We ran HSE on a Hg atom occupying a Cd lattice site (Hg_Cd) (site 3 of 4) in monoclinic MgCd4Zn3S8 in No. 6 (1 in 8) (remark: doubtful: it includes the strain energy of another functional's geometry) and found that its substitution energy is 1.08 eV.

When a tetragonal Ag4SnSb(110) slab in No. 123 (7.8 Å film) is calculated with PET-OMAD-S (machine-learned potential), the specific surface energy is 0.48 J/m2.

When an Ag atom occupying a Mg lattice site (Ag_Mg) (next to 3 Mg, 3 Sn and 8 Y) in rhombohedral Mg3Y4Sn in No. 166 (1 in 12) is calculated with OFR2, the DOS within ~0.4 eV of E_F is 0.787 states/eV per atom.

We ran PET-OMat-S (machine-learned potential) on an orthorhombic Sc5HfZn6(010) slab in No. 65 (20.9 Å film) and found that its specific surface energy is 1.20 J/m2.

We ran SG4 on a neutral H interstitial in Ti6TaAlC4 in P-6m2 (48-atom cell) and found that its DOS within ~0.4 eV of E_F is 0.468 states/eV per atom.

When the (11-20) surface of Ti4RuAlN2 in P-6m2 (7.3 Å film) is calculated with HSE, the calculated E_g is 0.00 eV.

We ran WC on a baddeleyite titanium dioxide(010) slab (9.7 Å film) and found that its calculated E_g is 2.00 eV. Experimentally, bulk TiO2 (phase not stated) has a band gap of 3.1 eV (298 K).

We ran r²SCAN on a rhombohedral RuIrNi2Al4(11-20) slab in No. 166 (4.1 Å film) and found that its workfunction is 4.85 eV.

We ran GAM on Cs2ZnSnTe4 in I-42m and found that its conduction-band effective mass is 0.50 m₀.

When tetragonal SrPdSb in No. 109 is calculated with vdW-DF-cx, the DOS within ~0.4 eV of E_F is 0.450 states/eV per atom.

When a (100) film of La2IrGe (about 11 Å thick (on the ordered crystal's own axes), with Sc for the outermost La) is calculated with rVV10, the workfunction is 3.79 eV.

We ran DFT-LDA on monoclinic Ba2ZnCdO2S2 in No. 8 (remark: doubtful: it includes the strain energy of another functional's geometry) and found that its E_form is -1.93 eV per atom.

When rhombohedral LuCuO2 in No. 166 is calculated with HSE, the calculated E_g is 3.85 eV.

When a neutral Te vacancy (V_Te) (site 1 of 4) in trigonal TiPt3Te8 in No. 164 (36-atom cell) is calculated with rVV10, the DOS within ~0.4 eV of E_F is 0.564 states/eV per atom.

When monoclinic Rb2PbSnGeSe4 in No. 8 is calculated with PBE0-1/3, the calculated E_g is 2.34 eV.

When a trigonal LaHfSbO6(11-20) slab in No. 149 (8.1 Å film) is calculated with r²SCAN, the VBM depth below vacuum is 6.97 eV.

When a neutral Au vacancy (V_Au) (4-fold site) in tetragonal Sr2MgAu3Al4 in No. 115 (30-atom cell, from the pure elements) is calculated with SevenNet-0 (machine-learned potential), the E_f is 2.34 eV.

When neutral antisite Mo on the In sublattice (Mo_In) in hexagonal Mo3InS3 in No. 176 (28-atom cell) is calculated with PBE0-1/3, the total magnetic moment per cell is 5 Bohr magnetons and the largest local magnetic moment (spin contribution) is 3.139 Bohr magnetons.

We ran HSE on S substituting for Se (site 4 of 4) in PbSnSe2 in P2/m (1 in 16) (remark: doubtful: it includes the strain energy of another functional's geometry) and found that its substitution energy is 0.11 eV.

When the (010) surface of Nb5Ge in Cmmm (13.5 Å film) is calculated with HSE, the workfunction is 5.02 eV.

We ran HISS on tetragonal Ga2S2Te in No. 109 and found that its calculated largest energy gap near the Fermi level is 3.377 eV and its calculated ε(lowest unoccupied) − ε(highest occupied) is 3.377 eV.

We ran r2SCAN+rVV10 on a neutral S vacancy (V_S) (site 5 of 5) in monoclinic W3MoS5Te3 in No. 6 (24-atom cell) and found that its average outward displacement of the defect's nearest neighbors is -0.017 Å and its largest atomic shift in the host crystal is 0.064 Å.

We ran r²SCAN on a (11-20) slab of trigonal barium nitride hydride (Ba2NH) in No. 164 (3.9 Å film) and found that its calculated E_g is 0.89 eV.

When a (110) slab of monoclinic lithium orthoantimonate (Li3SbO4) in No. 13 (7.6 Å film) is calculated with SevenNet-l3i5 (machine-learned potential), the specific surface energy is 1.36 J/m2.